compound  symmetry  theory  net moment [μB per atom]
zinc cobalt iron oxide (ZnCo3Fe8O16)  P1, triclinic  r²SCAN+U  0.68
palladium zinc antimonide (Pd9ZnSb2)  P4/mmm, tetragonal  r²SCAN  0.00
calcium tin oxide (Ca2Sn3O8)  C2/m, monoclinic  HSE  0.00
scandium zirconium nitride (Sc5ZrN6)  C2/m, monoclinic  r²SCAN  0.00
RhPdSn  Pnma  r²SCAN  0.00
LiGaTeS  Pna21, orthorhombic  r²SCAN  0.00
Rb12Na  Im-3  r²SCAN  0.00
Ba4MgSi2N6  Fddd, orthorhombic  r²SCAN  0.00